rock-salt indium nitride in Fm-3m, #225, (001) slab, d_slab = 4.6 Å by PBE → theoretical band gap 0.00 eV [measured: bulk InN (phase not stated): band gap = 0.7 eV (approximate, revised value)]